crystal & system & theory & remark & thermodynamic transition level ε(0/-1) relative to the 4H-SiC valence band maximum [eV] \\
\hline
Sb on Si's site near the interface of nitrided SiO2 on the polar faces of 4H-SiC & 3.1 Å into the 4H-SiC from interface 1, the Si face, (0001), of 4H-SiC against nitrided SiO2 & r²SCAN & one site in one model; one charge is only metastable; the same calculation in HSE06 missed its lab check & 2.62 \\